At the r2SCANh level, SrV3O7 [Pmmn] shows a computed band gap Eg of 3.0 eV.
According to hybrid DFT (HSE06), Na₂S₄O₆·2H₂O [C2, monoclinic] has a computed band gap Eg of 4.8 eV.
At the r2SCANh level, La2Zr2O7 [Fd-3m] shows a computed band gap Eg of 5.5 eV.
At the hybrid DFT (HSE06) level, HfTi₂N₄ [Cmcm, orthorhombic] shows a computed band gap Eg of 0.0 eV.
According to hybrid DFT (HSE06), Zr₃SiO₈ [I4̄2m, tetragonal] has a computed band gap Eg of 5.7 eV.
According to r2SCAN+U, Rb₂VOF₅ [Imm2, orthorhombic] has a computed band gap Eg of 3.5 eV.
At the hybrid DFT (HSE06) level, K₃YSb₂O₆ [P3̄m1, trigonal] shows a computed band gap Eg of 3.9 eV.
In the lab, TlInS2 (C2/c) shows a band gap of 2.2 eV (indirect). At the hybrid DFT (HSE06) level, TlInS2-III [P63/mmc] shows a computed band gap Eg of 1.0 eV.